crystal & case & theory & remark & result \\
\hline
amorphous InGaZnO_x (In/Ga/Zn molar ratio 2/1/2) & O atom (bonded to 2 In and 2 Ga at 1.91 to 2.38 Å), defect-free, melt-quenched sample 7 & r2SCAN with semicore states & such values missed their lab check; a learned potential made the glass & ¹⁷O NMR quadrupolar coupling parameter C_Q 3.18 MHz \\
amorphous In-Ga oxide (In:Ga = 1:2) & O atom (bonded to 3 Ga; 2.79 Å from the defect) at an O vacancy holding two H (charge 0; as two H on metals; the missing O was bonded to 3 Ga; nearest metals Ga at 1.9 Å, Ga at 2.3 Å, Ga at 2.7 Å, Ga at 3.0 Å and Ga at 3.3 Å) & LAK on r2SCAN geometries & such values missed their lab check; a learned potential made the glass; includes a lasting rearrangement of the glass & ¹⁷O NMR quadrupolar coupling parameter C_Q 5.43 MHz \\
amorphous InGaZnO_x (In/Ga/Zn molar ratio 3/2/1) & O atom (bonded to 3 In and 1 Ga; 3.24 Å from the defect) at an O vacancy (charge +2; the missing O was bonded to 3 In; nearest metals In at 2.0 Å, In at 2.3 Å, In at 2.4 Å, Ga at 3.1 Å and Ga at 3.4 Å) & HSE06 on r2SCAN geometries & such values missed their lab check; a learned potential made the glass & ¹⁷O NMR quadrupolar coupling parameter C_Q 5.33 MHz \\
amorphous InGaZnO_x (In/Ga/Zn molar ratio 1/1/4) & O atom (bonded to 4 Zn; 2.99 Å from the defect) at an O vacancy with one H 4.2 Å away (charge -1; as H on metal; the missing O was bonded to 4 Zn; the metals nearest to the vacant site are Zn at 1.5 Å, Zn at 1.7 Å, In at 2.1 Å, Zn at 2.7 Å and Zn at 3.3 Å) & r²SCAN & such values missed their lab check; a learned potential made the glass; it may ionize in a larger cell; metals trap two of the electrons, and in HSE06 such forms are almost never as stable as charge +1 & ¹⁷O NMR quadrupolar coupling parameter C_Q -2.20 MHz; asymmetry parameter of the nuclear quadrupole interaction 0.67 \\
a-GaZnO (Ga:Zn = 1:1) & O atom (bonded to 4 Zn; 3.07 Å from the defect) at an O vacancy holding one H (charge -1; as H on metal; the missing O was bonded to 2 Ga and 1 Zn; nearest metals Ga at 1.9 Å, Zn at 2.1 Å, Ga at 2.6 Å, Zn at 3.0 Å and Zn at 3.1 Å) & r²SCAN & such values missed their lab check; a learned potential made the glass; metals trap two of the electrons & ¹⁷O NMR quadrupolar coupling parameter C_Q -2.47 MHz; asymmetry parameter of the nuclear quadrupole interaction 0.78 \\
a-InZnO (In:Zn = 5:1) & O atom (bonded to 2 In and 1 Zn; to 3 In and 1 Zn without the defect; 2.88 Å from the defect) at an O vacancy holding one H (charge -1; as H on metal; the missing O was bonded to 4 In; nearest metals In at 1.9 Å, In at 2.0 Å, In at 2.3 Å, In at 2.9 Å and Zn at 3.7 Å) & r²SCAN & such values missed their lab check; a learned potential made the glass; it may ionize in a larger cell; metals trap two of the electrons, and in HSE06 such forms are almost never as stable as charge +1 & ¹⁷O NMR quadrupolar coupling parameter C_Q 3.86 MHz; asymmetry parameter of the nuclear quadrupole interaction 0.70 \\
amorphous Ga-Zn oxide (Ga:Zn = 2:1) & O atom (bonded to 1 Ga and 2 Zn; 2.10 Å from the defect) at interstitial H (charge -1; as a hydroxyl; nearest metals Zn at 2.3 Å, Ga at 2.5 Å, Ga at 3.1 Å, Zn at 3.4 Å and Ga at 3.4 Å) & LAK on r2SCAN geometries & such values missed their lab check; a learned potential made the glass; metals trap two of the electrons; the sign means little, as η is near 1 & ¹⁷O NMR quadrupolar coupling parameter C_Q 3.71 MHz \\
amorphous InGaZnO_x (In/Ga/Zn molar ratio 5/1/3) & O atom (bonded to 4 In; 3.57 Å from the defect) at an O vacancy holding one H (charge -1; as H on metal; the missing O was bonded to 3 In and 1 Zn; nearest metals In at 2.0 Å, In at 2.0 Å, Zn at 2.3 Å, In at 2.5 Å and In at 3.7 Å) & r²SCAN & such values missed their lab check; a learned potential made the glass; it may ionize in a larger cell; metals trap two of the electrons, and in HSE06 such forms are almost never as stable as charge +1 & ¹⁷O NMR quadrupolar coupling parameter C_Q 3.23 MHz; asymmetry parameter of the nuclear quadrupole interaction 0.66 \\
a-InGaO (In:Ga = 1:5) & O atom (neighbours Ga at 1.85 Å (which has 5 O), Ga at 1.88 Å (5 O), Ga at 1.94 Å (4 O); 2.62 Å from the defect) at an O vacancy (charge 0; the missing O was bonded to 3 Ga; nearest metals Ga at 1.5 Å, Ga at 1.6 Å, Ga at 2.1 Å, Ga at 3.3 Å and Ga at 3.4 Å) & HSE06 on r2SCAN geometries & such values missed their lab check; a learned potential made the glass & ¹⁷O NMR quadrupolar coupling parameter C_Q 6.20 MHz; asymmetry parameter of the nuclear quadrupole interaction 0.39 \\
a-InZnO (In:Zn = 1:3) & O atom (bonded to 3 In; 2.98 Å from the defect) at interstitial H (charge +1; as a hydroxyl; nearest metals Zn at 2.4 Å, Zn at 2.5 Å, In at 2.6 Å, In at 2.7 Å and In at 2.7 Å) & HSE06 on r2SCAN geometries & such values missed their lab check; a learned potential made the glass & ¹⁷O NMR quadrupolar coupling parameter C_Q 4.94 MHz \\
amorphous InGaZnO_x (In/Ga/Zn molar ratio 1/3/6) & O atom (bonded to 2 Ga and 1 Zn; 3.39 Å from the defect) at interstitial H (charge +1; as a hydroxyl; nearest metals Ga at 2.5 Å, Zn at 2.6 Å, In at 3.0 Å, Zn at 3.0 Å and Zn at 3.1 Å) & r²SCAN & such values missed their lab check; a learned potential made the glass & ¹⁷O NMR quadrupolar coupling parameter C_Q 5.40 MHz; asymmetry parameter of the nuclear quadrupole interaction 0.75 \\
amorphous InGaZnO_x (In/Ga/Zn molar ratio 1/4/1) & O atom (bonded to 2 In and 1 Ga; 4.00 Å from the defect) at an O vacancy (charge 0; the missing O was bonded to 3 Ga; nearest metals Ga at 2.2 Å, Ga at 2.3 Å, Ga at 2.3 Å, Zn at 2.8 Å and Ga at 3.1 Å) & HSE06 on r2SCAN geometries & such values missed their lab check; a learned potential made the glass; includes a lasting rearrangement of the glass & ¹⁷O NMR quadrupolar coupling parameter C_Q 5.67 MHz \\
amorphous InGaZnO_x (In/Ga/Zn molar ratio 4/1/1) & O atom (bonded to 3 In; 2.77 Å from the defect) at an O vacancy with one H 2.6 Å away (charge -1; as H on metal; the missing O was bonded to 3 In and 1 Zn; the metals nearest to the vacant site are Ga at 1.7 Å, In at 1.7 Å, In at 2.5 Å, In at 2.9 Å and Zn at 3.2 Å) & LAK on r2SCAN geometries & such values missed their lab check; a learned potential made the glass; metals trap two of the electrons, and in HSE06 such forms are almost never as stable as charge +1; the sign means little, as η is near 1 & ¹⁷O NMR quadrupolar coupling parameter C_Q -3.01 MHz \\
amorphous InGaZnO_x (In/Ga/Zn molar ratio 1/2/1) & O atom (bonded to 2 Ga and 2 Zn; 3.63 Å from the defect) at an O vacancy holding two H (charge 0; as two H on metals; the missing O was bonded to 2 In, 1 Ga and 1 Zn; nearest metals Zn at 2.1 Å, In at 2.2 Å, Ga at 2.3 Å, In at 2.4 Å and In at 3.3 Å) & r²SCAN & such values missed their lab check; a learned potential made the glass & ¹⁷O NMR quadrupolar coupling parameter C_Q 1.75 MHz; asymmetry parameter of the nuclear quadrupole interaction 0.79 \\
a-InGaO (In:Ga = 2:1) & O atom (bonded to 3 In and 1 Ga; 2.36 Å from the defect) at an O vacancy holding two H (charge 0; as two H on metals; the missing O was bonded to 2 In and 2 Ga; nearest metals In at 1.9 Å, Ga at 2.1 Å, In at 2.1 Å, Ga at 2.9 Å and Ga at 3.4 Å) & r²SCAN & such values missed their lab check; a learned potential made the glass; includes a lasting rearrangement of the glass & ¹⁷O NMR quadrupolar coupling parameter C_Q -1.93 MHz; asymmetry parameter of the nuclear quadrupole interaction 0.58 \\
a-InZnO (In:Zn = 1:5) & O atom (bonded to 1 In and 3 Zn; 3.62 Å from the defect) at interstitial H (charge -1; as a hydroxyl; nearest metals Zn at 2.4 Å, Zn at 2.6 Å, Zn at 2.7 Å, Zn at 2.9 Å and Zn at 3.0 Å) & HSE06 on r2SCAN geometries & such values missed their lab check; a learned potential made the glass; it may ionize in a larger cell; metals trap two of the electrons, and in HSE06 such forms are almost never as stable as charge +1 & ¹⁷O NMR quadrupolar coupling parameter C_Q 3.41 MHz \\
amorphous InGaZnO_x (In/Ga/Zn molar ratio 2/1/3) & O atom (bonded to 2 In and 1 Ga; 2.96 Å from the defect) at an O vacancy (charge 0; the missing O was bonded to 2 In and 1 Zn; nearest metals In at 2.0 Å, Zn at 2.3 Å, In at 2.6 Å, Zn at 2.6 Å and In at 3.0 Å) & LAK on r2SCAN geometries & such values missed their lab check; a learned potential made the glass; it may ionize in a larger cell; the sign means little, as η is near 1 & ¹⁷O NMR quadrupolar coupling parameter C_Q 4.66 MHz \\
amorphous form of In₂O₃ & O atom (bonded to 4 In; 3.33 Å from the defect) at an O vacancy (charge 0; the missing O was bonded to 4 In; nearest metals In at 1.7 Å, In at 2.2 Å, In at 2.3 Å, In at 2.6 Å and In at 3.8 Å) & r²SCAN & such values missed their lab check; a learned potential made the glass; it may ionize in a larger cell; includes a lasting rearrangement of the glass & ¹⁷O NMR quadrupolar coupling parameter C_Q 1.76 MHz; asymmetry parameter of the nuclear quadrupole interaction 0.43 \\
a-GaZnO (Ga:Zn = 1:2) & O atom (bonded to 1 Ga and 3 Zn; 3.21 Å from the defect) at an O vacancy (charge 0; the missing O was bonded to 1 Ga and 2 Zn; nearest metals Zn at 1.6 Å, Zn at 1.6 Å, Ga at 1.6 Å, Zn at 3.3 Å and Zn at 3.4 Å) & HSE06 on r2SCAN geometries & such values missed their lab check; a learned potential made the glass & ¹⁷O NMR quadrupolar coupling parameter C_Q -2.98 MHz \\
amorphous InGaZnO_x (In/Ga/Zn molar ratio 3/1/1) & O atom (bonded to 3 In and 1 Ga; 2.66 Å from the defect) at an O vacancy with one H 2.8 Å away (charge -1; as H on metal; the missing O was bonded to 3 In; the metals nearest to the vacant site are In at 1.6 Å, In at 1.8 Å, In at 2.3 Å, In at 3.2 Å and Ga at 3.6 Å) & LAK on r2SCAN geometries & such values missed their lab check; a learned potential made the glass; it may ionize in a larger cell; metals trap two of the electrons, and in HSE06 such forms are almost never as stable as charge +1 & ¹⁷O NMR quadrupolar coupling parameter C_Q 2.33 MHz \\
amorphous InGaZnO_x (In/Ga/Zn molar ratio 2/3/1) & O atom (bonded to 1 In and 2 Ga; 2.79 Å from the defect) at an O vacancy with one H 2.1 Å away (charge -1; as H on metal; the missing O was bonded to 1 In and 2 Ga; the metals nearest to the vacant site are Ga at 1.6 Å, Ga at 1.6 Å, In at 2.3 Å, Ga at 3.5 Å and Ga at 3.8 Å) & r²SCAN & such values missed their lab check; a learned potential made the glass; metals trap two of the electrons, and in HSE06 such forms are almost never as stable as charge +1 & ¹⁷O NMR quadrupolar coupling parameter C_Q 5.22 MHz; asymmetry parameter of the nuclear quadrupole interaction 0.50 \\
amorphous In-Ga-Zn oxide (In:Ga:Zn = 1:3:2) & O atom (bonded to 2 In, 1 Ga and 1 Zn; to 2 In and 1 Ga without the defect; 3.67 Å from the defect) at an O vacancy (charge 0; the missing O was bonded to 1 In, 1 Ga and 2 Zn; nearest metals In at 1.5 Å, Zn at 1.8 Å, Ga at 2.0 Å, Zn at 2.5 Å and Ga at 3.6 Å) & LAK on r2SCAN geometries & such values missed their lab check; a learned potential made the glass & ¹⁷O NMR quadrupolar coupling parameter C_Q 3.52 MHz \\
amorphous Ga-Zn oxide (Ga:Zn = 5:1) & O atom (bonded to 3 Ga; to 2 Ga and 1 Zn without the defect; 3.23 Å from the defect) at interstitial H (charge -1; as a hydroxyl; nearest metals Ga at 2.4 Å, Ga at 2.5 Å, Ga at 2.5 Å, Ga at 2.6 Å and Zn at 2.6 Å) & HSE06 on r2SCAN geometries & such values missed their lab check; a learned potential made the glass; metals trap two of the electrons; includes a lasting rearrangement of the glass & ¹⁷O NMR quadrupolar coupling parameter C_Q 5.82 MHz \\
amorphous InGaZnO_x (In/Ga/Zn molar ratio 5/1/6) & O atom (bonded to 1 In, 1 Ga and 1 Zn; 3.14 Å from the defect) at an O vacancy (charge +2; the missing O was bonded to 2 In and 1 Ga; nearest metals Ga at 1.8 Å, In at 2.4 Å, In at 2.6 Å, Zn at 3.2 Å and In at 3.5 Å) & r²SCAN & such values missed their lab check; a learned potential made the glass & ¹⁷O NMR quadrupolar coupling parameter C_Q 4.47 MHz; asymmetry parameter of the nuclear quadrupole interaction 0.59 \\